DFT results

[MACE-MPA-0 (machine-learned potential)] Pb2Ge2SeTe3 [R-3m]: elastic constant C44 = 38.01 GPa, Poisson's ratio (Hill average) = 0.271, longitudinal speed of sound in a polycrystal = 3.270 km/s, transverse speed of sound in a polycrystal = 1.833 km/s, elastic Debye temperature = 196.1 K
[DFT (PBEsol)] ordered HgS0.25Se0.25Te0.5 [I-42m]: elastic constant C44 = 16.56 GPa, Poisson's ratio (Hill average) = 0.375, longitudinal speed of sound in a polycrystal = 2.871 km/s, transverse speed of sound in a polycrystal = 1.285 km/s, elastic Debye temperature = 137.9 K
[PET-OMAD-S (machine-learned potential)] HfZrSnC [P-6m2]: elastic constant C44 = 83.20 GPa, Poisson's ratio (Hill average) = 0.245, longitudinal speed of sound in a polycrystal = 4.925 km/s, transverse speed of sound in a polycrystal = 2.863 km/s, elastic Debye temperature = 365.9 K
[PET-OMat-S (machine-learned potential)] Pt2FeNb [P4/mmm]: elastic constant C44 = 125.0 GPa, Poisson's ratio (Hill average) = 0.218, longitudinal speed of sound in a polycrystal = 4.501 km/s, transverse speed of sound in a polycrystal = 2.703 km/s, elastic Debye temperature = 362.2 K
[MACE-MPA-0 (machine-learned potential)] CaRb2Cl2I2 [I4/mmm]: elastic constant C44 = 6.19 GPa, Poisson's ratio (Hill average) = 0.264, longitudinal speed of sound in a polycrystal = 2.902 km/s, transverse speed of sound in a polycrystal = 1.644 km/s, elastic Debye temperature = 159.9 K
[DFT (PBEsol)] TiZn6O8 [Fm-3m]: elastic constant C44 = 67.39 GPa, Poisson's ratio (Hill average) = 0.344, longitudinal speed of sound in a polycrystal = 6.204 km/s, transverse speed of sound in a polycrystal = 3.024 km/s, elastic Debye temperature = 464.2 K
[MACE-MPA-0+D3(BJ) (machine-learned potential)] SrS2O6 [R3]: elastic constant C44 = 3.30 GPa, Poisson's ratio (Hill average) = 0.340
[PET-MAD-S 1.6 (machine-learned potential)] GaPdSrBa [R3m]: elastic constant C44 = 6.39 GPa, Poisson's ratio (Hill average) = 0.323, longitudinal speed of sound in a polycrystal = 2.791 km/s, transverse speed of sound in a polycrystal = 1.427 km/s, elastic Debye temperature = 144.5 K
[PET-OMat-S (machine-learned potential)] Al2PtSr [R3m]: elastic constant C44 = 17.71 GPa, Poisson's ratio (Hill average) = 0.283, longitudinal speed of sound in a polycrystal = 4.178 km/s, transverse speed of sound in a polycrystal = 2.298 km/s, elastic Debye temperature = 265.0 K
[EAM (force field)] ZrTa2W [P4/mmm]: elastic constant C44 = 94.34 GPa, Poisson's ratio (Hill average) = 0.337, longitudinal speed of sound in a polycrystal = 4.411 km/s, transverse speed of sound in a polycrystal = 2.187 km/s, elastic Debye temperature = 277.9 K
[DFT (PBEsol)] BeOsSn [I4mm]: elastic constant C44 = 127.1 GPa, Poisson's ratio (Hill average) = 0.226, longitudinal speed of sound in a polycrystal = 5.182 km/s, transverse speed of sound in a polycrystal = 3.084 km/s, elastic Debye temperature = 419.2 K
[PET-OMat-S (machine-learned potential)] LaNiGe [P-6m2]: elastic constant C44 = 25.47 GPa, Poisson's ratio (Hill average) = 0.383, longitudinal speed of sound in a polycrystal = 3.947 km/s, transverse speed of sound in a polycrystal = 1.716 km/s, elastic Debye temperature = 208.2 K
[MACE-MPA-0 (machine-learned potential)] HfNbCSn [P63mc]: elastic constant C44 = 99.42 GPa, Poisson's ratio (Hill average) = 0.276, longitudinal speed of sound in a polycrystal = 5.511 km/s, transverse speed of sound in a polycrystal = 3.064 km/s, elastic Debye temperature = 396.6 K
[PET-MAD-S 1.6 (machine-learned potential)] ordered Ga0.2Al0.8N [I-4]: elastic constant C44 = 186.0 GPa, Poisson's ratio (Hill average) = 0.230, Vickers hardness (empirical estimate) = 19.31 GPa, longitudinal speed of sound in a polycrystal = 9.706 km/s, transverse speed of sound in a polycrystal = 5.749 km/s, elastic Debye temperature = 862.2 K
[SevenNet-l3i5 (machine-learned potential)] SnZn2AuLa [I4mm]: elastic constant C44 = 11.93 GPa, Poisson's ratio (Hill average) = 0.405, longitudinal speed of sound in a polycrystal = 3.126 km/s, transverse speed of sound in a polycrystal = 1.248 km/s, elastic Debye temperature = 148.5 K
[hybrid DFT (HSE06)] FeW3 [Fm-3m] (remark: not the ground state): elastic constant C44 = 118.9 GPa, largest spin moment on one atom = 3.130 μB, Poisson's ratio (Hill average) = 0.327, longitudinal speed of sound in a polycrystal = 4.896 km/s, transverse speed of sound in a polycrystal = 2.484 km/s, elastic Debye temperature = 335.1 K